[r²SCAN] SiC: 4H-SiC with 3 O added and 1 C removed, in charge state +2, structure 507dce: energy relative to the starting structure = -2.75 eV